Calculated properties

intermetallic BaYPd2Ga2(11-20) surface [P-3m1, trigonal], 9.0 Å film
functional: SCAN+rVV10
remark: doubtful: it includes the strain energy of another functional's geometry
γ_surf: 1.1 J m⁻²

Fe2PtNi [R-3m], (10-10) surface, 4.5 Å film
functional: r²SCAN
remark: doubtful: it includes the strain energy of another functional's geometry
γ_surf: 1.9 J m⁻²

SrRhNiSb2 (strontium rhodium nickel antimonide) [P4/nmm, tetragonal], (100) surface plane, 4.5 Å film
functional: HSE06
remark: doubtful: it includes the strain energy of another functional's geometry
γ_surf: 0.8 J m⁻²

intermetallic Pd6Al5(001) surface [Immm, orthorhombic], 6.4 Å film
functional: HISS
remark: doubtful: it includes the strain energy of another functional's geometry
γ_surf: 1.4 J m⁻²

TiTaZnC [R3m], (11-20) surface, 6.1 Å film
functional: GAM
remark: doubtful: it includes the strain energy of another functional's geometry
γ_surf: 2.5 J m⁻²

intermetallic Ni8In(110) surface [I4/mmm, tetragonal], 10.7 Å film
functional: PBEsol
γ_surf: 2.8 J m⁻²

MgLa2VO6 [R-3], (11-20) surface, 8.3 Å film
functional: PBEsol
γ_surf: 1.1 J m⁻²

Hg3STe2(010) surface [Cmc21, orthorhombic], 7.7 Å film
functional: PET-OMAD-S (machine-learned potential)
γ_surf: 0.1 J m⁻²

intermetallic GdNiAl(10-10) surface [P-62m, hexagonal], 17.7 Å film
functional: HSE06
remark: doubtful: it includes the strain energy of another functional's geometry
γ_surf: 1.4 J m⁻²

Mg3PtAu2 [P4/mmm], (101) surface, 9.1 Å film
functional: HSE06
remark: doubtful: it includes the strain energy of another functional's geometry
γ_surf: 1.2 J m⁻²

intermetallic SrPt4Ga2(001) surface [P42/mnm, tetragonal], 6.0 Å film
functional: HSE06
remark: doubtful: it includes the strain energy of another functional's geometry
γ_surf: 1.5 J m⁻²

intermetallic Pd2Cu3Ga8(010) surface [Cmmm, orthorhombic], 6.1 Å film
functional: r²SCAN+SOC
remark: doubtful: it includes the strain energy of another functional's geometry
γ_surf: 1.2 J m⁻²

Ti2NbIn [P4/mmm], (110) surface, 7.1 Å film
functional: HSE06
remark: doubtful: it includes the strain energy of another functional's geometry
γ_surf: 1.9 J m⁻²

Ca2RuZn6 [P-3m1], (0001) surface, 5.8 Å film
functional: PET-OMAD-S (machine-learned potential)
γ_surf: 0.9 J m⁻²

K2TiF5 [Immm], (100) surface, 4.0 Å film
functional: SevenNet-0 (machine-learned potential)
γ_surf: 0.3 J m⁻²

Ca6Mg5Al [Immm], (100) surface, 8.2 Å film
functional: PET-MAD-S 1.6 (machine-learned potential)
γ_surf: 0.6 J m⁻²

Hf2TaRu [P4/mmm], (110) surface, 4.5 Å film
functional: HSE06
remark: doubtful: it includes the strain energy of another functional's geometry
γ_surf: 2.0 J m⁻²

intermetallic CaLaRh4In2(11-20) surface [P-6m2, hexagonal], 6.8 Å film
functional: PBEsol
γ_surf: 1.2 J m⁻²

Sc2InAlN4 [P4mm], (110) surface, 4.5 Å film
functional: r²SCAN
γ_surf: 1.1 J m⁻²

Au2Zn2In [I4/mmm], (100) surface, 9.2 Å film
functional: PET-OMat-S (machine-learned potential)
γ_surf: 0.6 J m⁻²

HfTiN (hafnium titanium nitride) [C2/m, monoclinic], (001) surface plane, 19.4 Å film
functional: r²SCAN
γ_surf: 1.9 J m⁻²

RuAl2 [Fddd], (100) surface, 8.2 Å film
functional: r²SCAN
γ_surf: 2.6 J m⁻²

intermetallic Pd8AgZn2(010) surface [Immm, orthorhombic], 10.3 Å film
functional: PET-OMat-S (machine-learned potential)
γ_surf: 1.3 J m⁻²

Pt5Cu4 [I4/mmm], (100) surface, 4.0 Å film
functional: HSE06
remark: doubtful: it includes the strain energy of another functional's geometry
γ_surf: 1.7 J m⁻²